First-principles data

At the r2SCAN+rVV10 level, KGeBr3 [R3c] (remark: without LO-TO splitting) shows a highest optical phonon frequency at Γ of 207 cm^-1.
At the HSE06 level, CsPO3 [P21/c] (remark: without LO-TO splitting) shows a highest optical phonon frequency at Γ of 1286 cm^-1.